{"formula": "alpha-quartz SiO2", "sg": "P3221", "case": "Ga on Si's site next to interstitial K, in its lowest form at each charge", "xc": "DD-r2SCAN", "remark": "the supercell may bias an open shell's anisotropy; depends on the cell's size; not checked against measurements", "sensitivity of the defect formation energy to biaxial tensile strain in the (001) plane, charge state +1, electron chemical potential at the VBM [meV/%]": -199, "rate of change of the formation energy with uniaxial-stress tensile strain along [100], q = +1, Fermi energy at the valence band edge, lowest value over orientations [meV/%]": -117, "maximum strain derivative of the defect formation energy over orientations, uniaxial tension along [100], charge state +1, Fermi level at the VBM [meV/%]": -26}
{"formula": "monoclinic HfO2", "sg": "P21/c", "case": "F on O's site next to Nb on Hf's site, in its lowest form at each charge", "xc": "DD-r2SCAN", "remark": "the supercell may bias an open shell's anisotropy; not checked against measurements", "sensitivity of the defect formation energy to biaxial tensile strain in the (001) plane, charge state +1, electron chemical potential at the VBM [meV/%]": 32, "dE_f/dε (uniaxial stress ∥ [100], tensile ε > 0, q = +1, EF = E_VBM) [meV/%]": 32}